First-principles data

CrTe, (10$\bar{1}$0)-oriented film, t ≈ 10 Å, outermost Te atoms replaced with Se / HSE06 (remark: doubtful: this k-mesh is coarse for a metal) / work function 4.79 eV
α-CaAlF5 (C2/c), neutral O interstitial, 28-atom cell, from the pure elements / GGA-PBE / defect formation energy 2.90 eV
Ba2SnPbO6 (Fm-3m) / GGA-PBEsol / volume 14.8 Å³ per atom
Ga$_2$Al$_3$As$_3$Sb$_2$ (R3m, #160), (11$\bar{2}$0) face, d$_{slab}$ = 8.3 Å / GGA-PBE (remark: doubtful: it includes the strain energy of another functional's geometry) / surface energy 0.49 J/m²